DFT results

With DD-r2SCANH, we obtain for an In-on-Sc substitution (In_Sc) in wolframite-type ScTaO₄ [P2/c] (1/8 substitution) a calculated largest gap near EF of 6.455 eV and a calculated energy gap between occupied and unoccupied states of 6.455 eV. With rev-vdW-DF2, we obtain for the (11-20) surface of TaCu2 [P6/mmm] (10.5 Å film) a vacuum work function of 5.21 eV. With PBEsol, we obtain for a (11-20) film of CaLa2P (about 8 Å thick (on the ordered crystal's own axes), with Ba for the outermost Ca) an average nearest-neighbor distance ⟨dNN⟩ of 3.075 Å, a geometric thickness (center to center of the outermost atoms) of 6.402 Å and a nearest-neighbour distance from a substitution site to the rest of the slab of 4.088 Å. Calculations on a Cl-on-O substitution (Cl_O) (next to 1 Nb) in ZrNbO₄F [P222₁] (1/16 substitution) with r2SCAN+D3(BJ)-ATM yield an energy of substitution of 2.58 eV.